DFT results

Si2GeO6 [C222] | GGA-PBEsol (remark: doubtful: the cell and its end members may not have kept one structure) | ΔH<sub>mix</sub> relative to SiO<sub>2</sub> (P6222) and GeO<sub>2</sub> (P6222) 3.100 meV atom⁻¹